Calculated properties

Compound; Case; Functional; Remark; Etch product desorption energy [eV]
α-AlF3(01-12) at its fivefold site; reaction Al(dmae)2* + F* → Al vacancy + AlF(dmae)2(g) (dmae = 2-dimethylaminoethoxide) at a top Al atom (originally bonded to 5 F), 1.92 nm² cell; rev-vdW-DF2//r2SCAN+rVV10; "not checked against measurements; a state may be metastable"; 4.94